DFT results

At the RPBE on r2SCAN geometries level, P_Ta at the unstable stacking fault along the 1/2[1-11] slip path on (110) in elemental tantalum [Im-3m] (remark: not checked against measurements) shows a segregation energy at the site closest to the fault plane (negative = bound) of -0.670 eV.